Calculated properties

TaWCo3 in Cc | DFT-PBEsol | V/N 12.6 Å³ per atom
CuGa2Te4 in I-42m, (101) surface, 15.5 Å film | DFT-HSE06 | near-Fermi-level density of states (DOS, window half-width ≈ 0.2 eV) 0.461 states/eV per atom
SrAg2Te2 in I4/mmm, As_{Te}, on 1 of 18 sublattice sites | DFT-PBEsol | ΔE_sub 0.92 eV
MoCo2Pt (100) surface in I-4m2, d_slab = 3.7 Å | DFT-r2SCAN (remark: doubtful: the run may have ended in a false, metastable or unconverged electronic or spin state) | work function φ 4.86 eV
Sc2Co4MgZn in Amm2 | DFT-HSE06 | calculated band gap 0.00 eV
Mn2SSe2 in R-3m, nanosheet, thickness of 2 layers | HSEsol | net magnetic moment μ 1.60 μ_B/atom
Au5Ag in P-6m2, Ga_{Au} (site 3 of 3), dopant: Ga, 2.22% | DFT-r2SCAN | near-Fermi-level density of states (DOS, window half-width ≈ 0.4 eV) 0.274 states/eV per atom
B2 IrAl in Pm-3m, As substituting for Ir, 1 in 16 | DFT-PBEsol | ΔE_sub 3.34 eV
CoNiCuSi in F-43m | DFT-PBEsol | lattice parameter a 5.526 Å
SnBi4S7 in Cm | DFT (LDA) | calculated band gap 0.30 eV
Mg4NiAu2 in R-3m | DFT-PBEsol | V/N 17.8 Å³ per atom
La2IrRhP2O2 in P-4m2, In_{Rh}, on 1 of 4 sublattice sites | SOGGA11 | near-Fermi-level density of states (DOS, window half-width ≈ 0.4 eV) 0.402 states/eV per atom
Y2Lu2S3O4 in Amm2 | DFT-r2SCAN | average distance from Lu to its 4 nearest neighbors 2.204 Å
Rh5CoAl4 (110) surface in P4/mmm, d_slab = 8.3 Å | DFT-r2SCAN | near-Fermi-level density of states (DOS, window half-width ≈ 0.2 eV) 0.532 states/eV per atom | degree of spin polarisation around EF -18.19 % | highest spin magnetic moment among all atomic sites 2.306 μB
Te3P4 in C2/m | HSE06+D3(BJ) | calculated band gap 0.00 eV
ScAs3S6 in P21/m, O_{S} (site 2 of 6), on 1 of 24 sublattice sites | DFT (LDA) | calculated max. energy gap near EF 0.455 eV | calculated HOMO-LUMO energy gap ΔEHL 0.455 eV
Cs2CoS2F in P-3m1, Tl_{Cs}, on 1 of 8 sublattice sites | DFT-r2SCAN | lattice parameter a 3.640 Å | c lattice constant 11.59 Å | doped-site bond distance d_avg, averaged over the 3 nearest neighbours 2.810 Å | change in cell volume per atom 0.245 %
HfTaW2Si2 (110) surface in Fmm2, d_slab = 8.7 Å | DFT-PBEsol | calculated band gap 0.00 eV
ordered Hf0.75Zr0.25O2 in Pm, P_{O} (site 2 of 8), on 1 of 16 sublattice sites | r2SCAN+rVV10 | total magnetization of the cell 1 μB | highest spin magnetic moment among all atomic sites 0.421 μB
Ca2MgRh2 in C2/m | HISS | calculated band gap 0.00 eV
KZnP, (11-20) surface slab, thickness: approx. 8 Å | DFT-PBEsol | lattice parameter a 6.997 Å | b 10.03 Å | average nearest-neighbor distance 2.541 Å | thickness between the outermost atoms 6.763 Å
wurtzite SiC, Ge_{Si}, on 1 of 24 sublattice sites | DFT-r2SCAN | strong optical absorption onset E_onset at 10 μm⁻¹ 5.331 eV | R(589 nm) 20.46 % | refractive index at 589 nm 2.652 | k (589 nm) 0.000 | refractive index at 193 nm 4.317 | k (193 nm) 1.442
TiSnSe4 in P-1, In_{Sn}, on 1 of 4 sublattice sites | r2SCAN+D3(BJ)-ATM | near-Fermi-level density of states (DOS, window half-width ≈ 0.4 eV) 0.359 states/eV per atom
Cs2HfBrCl4I in I4mm | vdW-DF-cx | V/N 33.9 Å³ per atom